Formula & Space group & Case & Functional & Remark & Isotropic ¹⁸³W hyperfine coupling a [MHz] \\
\hline
InGaZnO4 & P2/m & W on In's site next to a vacancy of Ga, Ga and Zn ordered in rows, charge +2, spin 1, on the In site with 6 O at a mean 2.19 Å, about C1 symmetry, nucleus: W with 7 O at 1.79 to 2.44 Å, part of the defect, 4.5 Å from the atom with the most spin & DD-PBE0 on HSE06 geometries & transition-metal guests' couplings missed their lab check; the PAW potential made test molecules' isotropic parts too large; the isotropic part lacks core polarization & 0.07 \\
m-hafnium oxide & - & W interstitial, charge -3, spin 1/2, about C1 symmetry, nucleus: W with 4 O at 2.09 to 2.23 Å and 6 Hf at 2.57 to 2.75 Å, part of the defect and with the most spin & HSE06 & transition-metal guests' couplings missed their lab check; this charge is never the stable one; much of the isotropic part may be the PAW potential's error; the PAW potential made test molecules' isotropic parts too large; the orbital term is left out, and may be large; the isotropic part lacks core polarization; in a test radical the isotropic part was over 25% off the all-electron value & 365 \\